First-principles data

crystal; symmetry; case; method; work function Φ [eV]
Bi3Te4; -; sheet; DFT-PBEsol; 4.36
BaGa2Ge2; I4/mmm, no. 139; (100) slab, 13.4 Å film; r2SCAN+D3(BJ)-ATM; 3.83
Ti2Si; P63/mmc; (11-20) surface, 8.8 Å film; r2SCAN+rVV10; 4.39
TiCoGe2; P4/nmm, no. 129; (100) slab, 7.4 Å film; DFT-PBEsol; 4.37
CrAl; P4/nmm, no. 129; (100) slab, 11.9 Å film; DFT (LDA); 4.17
LaYCu2; Fm-3m, no. 225; (110) slab, 7.5 Å film; hybrid DFT (HSE06); 2.96
ordered Ba2.5Ca0.5Mg2; P4/mmm, no. 123; (110) slab, 12.2 Å film; DFT-PBEsol; 2.54
Ti5V3C2N2; Cm, no. 8; (010) slab, 10.2 Å film; DFT (r2SCAN); 3.88